Simulation summary

We ran PET-OMat-S (machine-learned potential) on Hf2NiRh (space group P4/mmm) (remark: without LO-TO splitting) and found that its highest phonon wavenumber at q = 0 (without LO–TO splitting) is 159 cm⁻¹.

When Cs3Cl2Br (space group P-6m2) (+1.6% uniaxial strain along [0001]) is calculated with GGA-PBEsol (remark: without LO-TO splitting), the highest phonon wavenumber at q = 0 (without LO–TO splitting) is 144 cm⁻¹.

We ran r²SCAN on the manganese rhodium telluride MnRhTe (space group F-43m) (remark: without LO-TO splitting) and found that its highest phonon wavenumber at q = 0 (without LO–TO splitting) is 196 cm⁻¹.

When the europium manganese hydride Eu2MnH6 (space group P-3m1) is calculated with MACE-MPA-0 (machine-learned potential) (remark: without LO-TO splitting), the highest phonon wavenumber at q = 0 (without LO–TO splitting) is 1321 cm⁻¹.

We ran PET-OMat-S (machine-learned potential) on Ta2MnIn (space group P4/mmm) (remark: without LO-TO splitting) and found that its highest phonon wavenumber at q = 0 (without LO–TO splitting) is 227 cm⁻¹.

We ran r2SCAN+rVV10 on C3H6CrN2O6 (space group P21/m) (at 0.5 GPa) (remark: without LO-TO splitting) and found that its highest phonon wavenumber at q = 0 (without LO–TO splitting) is 3637 cm⁻¹.

We ran rVV10 on C10H14O4Pt (space group P-1) (remark: without LO-TO splitting) and found that its highest phonon wavenumber at q = 0 (without LO–TO splitting) is 3113 cm⁻¹.

When intermetallic RuIr4Ni5 (space group P3m1) is calculated with PET-OMat-S (machine-learned potential) (remark: without LO-TO splitting), the highest phonon wavenumber at q = 0 (without LO–TO splitting) is 276 cm⁻¹.

When the magnesium scandium bismuth oxide Mg2ScBiO6 (space group R3) is calculated with GGA-PBEsol (remark: without LO-TO splitting), the highest phonon wavenumber at q = 0 (without LO–TO splitting) is 625 cm⁻¹.

When intermetallic Co4AgSn5 (space group P4/mmm) is calculated with r²SCAN (remark: doubtful; without LO-TO splitting), the highest phonon wavenumber at q = 0 (without LO–TO splitting) is 201 cm⁻¹.

We ran SevenNet-0 (machine-learned potential) on the yttrium scandium indium carbide YSc2InC (space group P4/mmm) (remark: without LO-TO splitting) and found that its highest phonon wavenumber at q = 0 (without LO–TO splitting) is 419 cm⁻¹.

When Pd3Cu7 (space group C2/m) is calculated with GGA-PBEsol (remark: without LO-TO splitting), the highest phonon wavenumber at q = 0 (without LO–TO splitting) is 252 cm⁻¹.

We ran MACE-MPA-0 (machine-learned potential) on Ca3HfGeO7 (space group I4mm) (remark: without LO-TO splitting) and found that its highest phonon wavenumber at q = 0 (without LO–TO splitting) is 760 cm⁻¹.

We ran PET-OMat-S (machine-learned potential) on the hafnium chromium aluminum carbide HfCr3Al2C2 (space group P3m1) (remark: without LO-TO splitting) and found that its highest phonon wavenumber at q = 0 (without LO–TO splitting) is 654 cm⁻¹.

We ran r²SCAN on intermetallic HfRh (space group P4/mmm) (remark: without LO-TO splitting) and found that its highest phonon wavenumber at q = 0 (without LO–TO splitting) is 145 cm⁻¹.

When AuIn3As2S2 (space group P-4m2) is calculated with r²SCAN (remark: without LO-TO splitting), the highest phonon wavenumber at q = 0 (without LO–TO splitting) is 283 cm⁻¹.

When intermetallic IrCu7 (space group P-6m2) is calculated with SevenNet-0 (machine-learned potential) (remark: without LO-TO splitting), the highest phonon wavenumber at q = 0 (without LO–TO splitting) is 248 cm⁻¹.

When Ti2TaW5 (space group P42/mmc) is calculated with PET-MAD-S 1.6 (machine-learned potential) (remark: without LO-TO splitting), the highest phonon wavenumber at q = 0 (without LO–TO splitting) is 277 cm⁻¹.

When UCdO4 (space group R-3m) is calculated with PBEsol+D3(BJ) (remark: without LO-TO splitting), the highest phonon wavenumber at q = 0 (without LO–TO splitting) is 652 cm⁻¹.

When the thallium copper selenide TlCuSe (space group P63/mmc) is calculated with PET-MAD-S 1.6 (machine-learned potential) (remark: without LO-TO splitting), the highest phonon wavenumber at q = 0 (without LO–TO splitting) is 210 cm⁻¹.

When C3H5Br5NNb (space group Pna21) is calculated with rVV10 (remark: without LO-TO splitting), the highest phonon wavenumber at q = 0 (without LO–TO splitting) is 3048 cm⁻¹.

When the zirconium titanium tin silicide Zr3Ti3Sn2Si (space group P-62m) is calculated with PET-OMat-S (machine-learned potential) (remark: without LO-TO splitting), the highest phonon wavenumber at q = 0 (without LO–TO splitting) is 421 cm⁻¹.

We ran GGA-PBEsol on HfPtS4 (space group I41md) (remark: without LO-TO splitting) and found that its highest phonon wavenumber at q = 0 (without LO–TO splitting) is 430 cm⁻¹.

We ran GGA-PBEsol on TaMoSi2C4 (space group P3m1) (remark: without LO-TO splitting) and found that its highest phonon wavenumber at q = 0 (without LO–TO splitting) is 760 cm⁻¹.

When C18H4Cl4As4S4 (space group P-1) (at 1 gigapascals) is calculated with r2SCAN+D3(BJ) (remark: without LO-TO splitting), the highest phonon wavenumber at q = 0 (without LO–TO splitting) is 3194 cm⁻¹.

When W4IrRh3 (space group Fmm2) is calculated with PET-OMat-S (machine-learned potential) (remark: without LO-TO splitting), the highest phonon wavenumber at q = 0 (without LO–TO splitting) is 236 cm⁻¹.

When Hg2MgTe3 (space group P-3m1) is calculated with PET-OMat-S (machine-learned potential) (remark: without LO-TO splitting), the highest phonon wavenumber at q = 0 (without LO–TO splitting) is 163 cm⁻¹.

When C14H12F12I2N2 (space group P-1) (at 6 gigapascals) is calculated with r2SCAN+D3(BJ) (remark: without LO-TO splitting), the highest phonon wavenumber at q = 0 (without LO–TO splitting) is 3225 cm⁻¹.

We ran LDA on the lead platinum nitride PbPtN (space group P42/mmc) (remark: without LO-TO splitting) and found that its highest phonon wavenumber at q = 0 (without LO–TO splitting) is 921 cm⁻¹.

When Sr2Si3O8 (space group C2/m) is calculated with MACE-MPA-0 (machine-learned potential) (remark: without LO-TO splitting), the highest phonon wavenumber at q = 0 (without LO–TO splitting) is 769 cm⁻¹.

We ran PET-OMat-S (machine-learned potential) on the sodium aluminum scandium telluride Na2AlScTe4 (space group P2/m) (remark: without LO-TO splitting) and found that its highest phonon wavenumber at q = 0 (without LO–TO splitting) is 279 cm⁻¹.

We ran PET-MAD-S 1.6 (machine-learned potential) on RbLiGeF6 (space group P312) (remark: without LO-TO splitting) and found that its highest phonon wavenumber at q = 0 (without LO–TO splitting) is 605 cm⁻¹.